DFT results

## α-cristobalite SiO2(101) with 4.9 ≡Si-OH per nm² (one OH per surface Si bearing it), etch step (*O)2(*S)SiF + HF(g) → (*O)(*S)SiF2 + *OH (HF breaking the Si-O back bond; S in place of one of the site's O neighbours), 1.63 nm² cell
r²SCAN+rVV10 results
product-state length of the new Si-F bond: 1.59 Å
product-state length of the new O-H bond: 0.96 Å

## a-ZrO2/a-SiO2 stack, O atom (bonded to 3 Zr at 2.05 to 2.14 Å; 1.4 Å into the amorphous ZrO2 from the interface) in a stack
HSE06 ΔSCF results
remark: atoms' shifts narrowly missed their lab check; one small model of the interface
ΔE_B(O 1s) referenced to the average line position inside the a-ZrO2 layer: 0.20 eV

## H-adsorbed fcc Al(100), 1 H atom per simulation cell, 128 Å² surface cell
PBEsol + Boltzmann transport results
remark: the same calculation in r2SCAN missed its lab check
complement of the specularity parameter, 1 - p (0 for specular scattering): 0.163
dρ/d(1/t) per surface in the thick-film limit: 1.73 μΩ cm nm
diffuse-scattering cross-section of a single defect: 11.8 Å²
added resistivity × thickness versus the clean surface, scaled to one defect per nm²: 1.25 μΩ cm nm

## slab model of the orthorhombic Pca21 Hf0.5Zr0.5O2 (110) surface (free-standing, 7 cation layers), polar axis c, Hf and Zr in alternate planes, bare
r²SCAN+rVV10 results
remark: not checked against measurements
interlayer spacing between cation layers 1 and 2 (numbered from the surface with the higher vacuum level): 1.831 Å
interlayer spacing between cation layers 2 and 3 (numbered from the surface with the higher vacuum level): 1.670 Å
interlayer spacing between cation layers 3 and 4 (numbered from the surface with the higher vacuum level): 2.046 Å
interlayer spacing between cation layers 4 and 5 (numbered from the surface with the higher vacuum level): 1.532 Å
interlayer spacing between cation layers 5 and 6 (numbered from the surface with the higher vacuum level): 2.206 Å
interlayer spacing between cation layers 6 and 7 (numbered from the surface with the higher vacuum level): 1.308 Å

## gas-phase dissociative electron attachment e⁻ + AlMe2(OAc) → AlMe(OAc) + CH3⁻
r²SCAN-D4//ωB97X-D3(BJ) results
remark: not checked against measurements
thermochemical threshold at 0 K: 3.55 eV

## Si0.5Ge0.5(100)-(2×1), with one Cl on each dimer atom, etch step (*Ge)2(*SiCl)GeCl + HCl(g) → (*Ge)(*SiCl)GeCl2 + *GeH (HCl breaking the Ge-Ge back bond), at the Ge that starts bonded to Cl at 2.16, Ge at 2.44, Ge at 2.45 and Si at 2.47 Å, whose 2.45 Å bond breaks, 1.22 nm² cell
transition-state theory on r²SCAN+rVV10 results
remark: this method missed its lab check on barriers; a lower path may exist; one random arrangement of the alloy
log10 of the reaction rate per free site in s⁻¹ from the gas phase at 1 Torr and 25 °C: -23.0
log10 of the reaction rate per free site in s⁻¹ from the gas phase at 1 Torr and 250 °C: -11.9
log10 of the reaction rate per free site in s⁻¹ from the gas phase at 1 Torr and 600 °C: -5.9
common logarithm of the rate coefficient in s⁻¹ for crossing the barrier from the adsorbed state at 25 °C: -16.9
common logarithm of the rate coefficient in s⁻¹ for crossing the barrier from the adsorbed state at 250 °C: -4.9

## a C dangling bond (backed by three Si) near the interface of SiO2 on the polar faces of 4H-SiC (model 4), 0.8 Å into the 4H-SiC from interface 2, the C face, (000-1), of 4H-SiC against SiO2, total charge 0, reaction: C• + H2 → C-H + H
RPBE results
remark: one path at one site in one model; the products have a lower arrangement; the same calculation in HSE06 missed its lab check
E_a,rev: 0.41 eV

## a-Al2O3 with a surface OH coverage of 7.2 per nm², reaction [C4H9O3P]H* + MoCl5 → [C4H9O3P]MoCl4* + HCl at a full inhibitor layer of butylphosphonic acid (bound by BuPO3H2 + OH* → PC4H10O3* + H2O; 5.4 per nm²), 1.11 nm² cell
r²SCAN+rVV10 results
remark: not checked against measurements; a chelated product may be lower; one patch of a glass that a learned potential made; the reference layer relaxed to a lower form; the slab has a lower form
net reaction energy with reactants and products at infinite separation: 0.44 eV